Simulation summary

DFT-LDA gives perovskite BaTiO3 with 4 Sr for Ba and 4 Zr for Ti in 8 formula units (one quasi-random cell, stress-free, space group P1, pseudocubic axes a ≤ b ≤ c) (remark: not checked against measurements; includes local shifts around the defects) an average polar displacement of Ti along a of 0.052 Å, an average b-axis polar displacement of titanium atoms of 0.109 Å and an average c-axis polar displacement of titanium atoms of 0.062 Å.

DFT (PBEsol) predicts that a coherent, periodic (110) multilayer of perovskite-phase BaTiO3 and BaSnO3 (1 and 1 cation planes in turn, stress-free, space group P4mm, pseudocubic axes a ≤ b) (remark: not checked against measurements) has an average polar displacement of Ti along a of 0.000 Å, an average b-axis polar displacement of titanium atoms of 0.000 Å, an average c-axis polar displacement of titanium atoms of 0.184 Å and a formal-charge ionic polarization of 13.7 μC/cm².